Ge6NbTi2 (#21) by DFT (r2SCAN) => E_form -0.4 eV per atom
BrCl3W (#2) by r2SCAN+U+rVV10 => E_form -0.9 eV per atom
BaCu2O7SrTlY (#6) by DFT (r2SCAN) => E_form -2.1 eV per atom
AgCuOTe (#129) by DFT (r2SCAN) => E_form -0.3 eV per atom
Mn2CrTi3(PO4)6 (R3) by r2SCAN+U => E_form -2.7 eV per atom
B2CrFe6 (#71) by DFT (r2SCAN) => E_form 0.0 eV per atom
FeIrKO6 (#5) by r2SCAN+U => E_form -1.1 eV per atom
BaPtCm2O5 (P4/mbm) by DFT (r2SCAN) => E_form -2.8 eV per atom
Sr2Pd3Au4 (Fmmm) by DFT (r2SCAN) => E_form -0.6 eV per atom
C3H10CuO8 (#2) by r2SCAN+rVV10 => E_form -1.0 eV per atom
CoCr2Ir9 (#123) by DFT (r2SCAN) => E_form -0.1 eV per atom
Hf10VSnSb4 (I422) by DFT (r2SCAN) => E_form -0.5 eV per atom
Br5CaFeK (#15) by r2SCAN+U+rVV10 => E_form -1.6 eV per atom
Na2YMoO4(PO4) (Ibca) by DFT (r2SCAN) => E_form -2.7 eV per atom
CuLaRh (#74) by DFT (r2SCAN) => E_form -0.5 eV per atom
Cs3TeSe (P-6) by r2SCAN+rVV10 => E_form -1.2 eV per atom
Pd2Bi (I4/mmm) by DFT (r2SCAN) => E_form -0.2 eV per atom
AtF2K (#166) by DFT (r2SCAN) => E_form -2.0 eV per atom
RbSrInTe3 (Cmcm) by r2SCAN+rVV10 => E_form -1.2 eV per atom
C13H13F3O2 (#2) by r2SCAN+rVV10 => E_form -0.4 eV per atom
IrK3Rh2Se6 (#12) by DFT (r2SCAN) => E_form -0.8 eV per atom
Cs3I8PbTl3 (#166) by r2SCAN+rVV10 => E_form -1.1 eV per atom
Cl3NSr2 (#12) by r2SCAN+rVV10 => E_form -2.3 eV per atom
C5Zr6 (#15) by DFT (r2SCAN) => E_form -1.0 eV per atom
TlRa2LaCu2O7 (Pmm2) by r2SCAN+U => E_form -2.0 eV per atom
NpSi2 (#141) by DFT (r2SCAN) => E_form -0.5 eV per atom
Hf4IrMn3 (#47) by DFT (r2SCAN) => E_form -0.3 eV per atom
BaPu2Se4 (Cmcm) by r2SCAN+rVV10 => E_form -2.1 eV per atom
AgPt5Zn4 (#123) by DFT (r2SCAN) => E_form -0.5 eV per atom
F7Mn2 (#12) by r2SCAN+U => E_form -2.6 eV per atom
BiMgCrO5 (P21/c) by r2SCAN+U => E_form -2.0 eV per atom
MnS6Ti2 (#12) by r2SCAN+rVV10 => E_form -1.3 eV per atom